Q: What does DFT (r2SCAN) give for the (001) surface of Pd2GeSi (P21/m)?
A: The vacuum work function is 4.6 eV.

Q: What does DFT (r2SCAN) give for trigonal Dy₅Cr(BO₃)₆ (P3̄, No. 147)?
A: The shear modulus of elasticity is 64 GPa and the E-modulus is 170 GPa.